crystal  space group  case  method  remark  formation energy with Fermi level in mid gap [eV]
θ-aluminum(III) oxide  -  native O interstitial, defect formation energy minimized over growth conditions  r2SCAN with HSE06 band edges  further charges may be stable  3.48
AgAlMg2Se4  I-42m  Sr substitutional on Ag, defect formation energy minimized over growth conditions  r2SCAN+rVV10 with HSE06 band edges  -  1.65
CuPt-ordered GaAs0.5P0.5  -  O substitutional on P, defect formation energy minimized over growth conditions  r2SCAN with HSE06 band edges  further charges may be stable  2.30
Ba4N4Ti  P-1  native N interstitial, assuming phase equilibrium with the bulk decomposition products  r2SCAN with HSE06 band edges  -  0.72
Mg3P2 (trimagnesium diphosphide)  Ia-3  Cu substitutional on Mg, defect formation energy minimized over growth conditions  r2SCAN with HSE06 band edges  -  1.23
CaGe(BO3)2  R-3  O vacancy, in the growth that favours it most  r2SCAN with HSE06 band edges  -  2.46
AlCuSSe  I212121  Se-on-S antisite defect, defect formation energy minimized over growth conditions  r2SCAN with HSE06 band edges  -  -0.02
orthorhombic diantimony triselenide  Pnma  As substitutional on Se, Wyckoff position 4c at (0.37, 0.25, 0.55), growth conditions giving the defect its lowest formation energy  r2SCAN+rVV10 with HSE06 band edges  -  0.50
2H-moly disulfide  P63/mmc  Cl substitutional on S, defect formation energy minimized over growth conditions  r2SCAN+rVV10 with HSE06 band edges  -  1.24
B4BaBi2O10  P21/c  vacancy on the Bi sublattice, crystallographic site 4e at (0.27, 0.65, 0.63), synthesis conditions most favoring the defect  r2SCAN with HSE06 band edges  -  2.41
wurtzite indium monoarsenide  P63mc  Nd substitutional on In, defect formation energy minimized over growth conditions  r2SCAN+rVV10 with HSE06 band edges  -  1.81
r-BS  R-3m  S vacancy, in the growth that favours it most  r2SCAN+rVV10 with HSE06 band edges  -  3.62
InPS4  I-4  Zn substitutional on In, defect formation energy minimized over growth conditions  r2SCAN with HSE06 band edges  -  0.09
In2O9Sc4  P-3c1  In-on-Sc antisite defect, Wyckoff position 4d (1/3, 2/3, 0.31), most favorable growth conditions for the defect  r2SCAN with HSE06 band edges  -  -0.02
AsCa4OP  I4mm  vacancy on the Ca sublattice, Wyckoff position 4b at (0, 0.5, 0.17), most favourable chemical potential limit for the defect  r2SCAN with HSE06 band edges  further charges may be stable  0.82
BGO (bismuth orthogermanate)  -  F substitutional on O, defect formation energy minimized over growth conditions  r2SCAN with HSE06 band edges  further charges may be stable  0.59